Crystal, Case, Method, Remark, Lower limit of the decimal logarithm of the uptake rate on Cu(111) relative to that on bare HfO₂ at 150 °C, Lower limit of the decimal logarithm of the uptake rate on Cu(111) relative to that on bare HfO₂ at 250 °C, Lower limit of the decimal logarithm of the uptake rate on Cu(111) relative to that on bare HfO₂ at 350 °C, Upper bound on log10 of the ratio of the uptake rate on Cu(111) to that on bare HfO₂ at 150 °C, Upper bound on log10 of the ratio of the uptake rate on Cu(111) to that on bare HfO₂ at 250 °C, Upper bound on log10 of the ratio of the uptake rate on Cu(111) to that on bare HfO₂ at 350 °C
bare Cu(111) versus bare amorphous HfO2, "initial uptake of methoxo(methyl)bis(methylcyclopentadienyl)hafnium with no inhibitor, precursor at 10 Pa", transition-state theory on r2SCAN+rVV10 (no better than guessing on published processes), "this method missed its lab check on sticking probabilities; first steps on ideal surfaces, not a film's selectivity; one patch of a glass that a learned potential made; the limits are for a further step that takes 1 s or no time; this approach missed its lab check on selectivity; uptake on Cu(111) may be too high; uptake on bare HfO2 may be too high", -5.3, -5.9, -6.1, -0.1, -0.9, -1.9